DFT results

Compound; Symmetry; Case; Theory; E_form [eV/atom]
BaPdS2; Cmcm; -; r2SCAN+U; -1.44
monoclinic Bi3PTe2; C2/c; -; r2SCAN+rVV10; 0.01
hexagonal Ti3V2Ge3; P6_3/mcm; -; DFT (r2SCAN); -0.68
trigonal Pb2Bi2Te4S; P-3m1; -; HSE06+D3; -0.36
rhombohedral CoSn(BO3)2; R-3; -; r2SCAN+U; -2.21
RbNa2NbO4; P21/m; -; DFT (r2SCAN); -2.35
orthorhombic InPbBi; Pnma; -; r2SCAN+rVV10; 0.03
rhombohedral Pb2SeI2; R-3m; -; HSE06+D3; -0.64
monoclinic LaCu2In2; P2_1/m; spin-paired calculation; r2SCAN+rVV10; -0.38
monoclinic CuIn5S8; C2; -; r2SCAN+rVV10; -0.69
monoclinic InAlTe3; Cc; -; hybrid DFT (HSE06); -0.51
rhombohedral NdAgO2; R-3m; -; DFT (r2SCAN); -2.33